Simulation summary

| Compound | Symmetry | Functional | Result |
|---|---|---|---|
| V-Co-Al compound VCo₄Al₅ | #123 | r2SCAN | mean Bader atomic volume of vanadium 14.3 Å^3; mean Bader atomic volume of cobalt 18.3 Å^3; mean Bader atomic volume of aluminum 6.6 Å^3 |
| Cs₂TcI₂Br₄ | #139 | r2SCAN+rVV10 | formation energy -1.2 eV/atom |
| La-Co-Ni compound La₄CoNi | #11 | r2SCAN | imaginary part of the interband dielectric function at 3 eV 12; imaginary part of the interband dielectric function at 5 eV 5.1 |
| Mn₅VO₁₂ (manganese vanadium oxide) | #12 | r2SCAN+U+rVV10 | formation energy -1.9 eV/atom |
| PdRhF₆ (palladium rhodium fluoride) | #14 | r2SCAN | formation energy -1.6 eV/atom |
| V-Ga compound VGa | #11 | r2SCAN | mean Bader atomic volume of vanadium 12.1 Å^3; mean Bader atomic volume of gallium 16.6 Å^3 |
| NaH₂SeI | #51 | HSE06 | computed energy band gap 4.5 eV |
| Hf-Zr-Fe-Al compound Hf₃Zr₃FeAl₂ | #189 | r2SCAN | partial DOS of Hf 5d states at E_F per eV and Hf atom 1.18; partial DOS of Zr 4d states at E_F per eV and Zr atom 0.79; partial DOS of Fe 3d states at E_F per eV and Fe atom 0.70; partial DOS of Al 3p states at E_F per eV and Al atom 0.32 |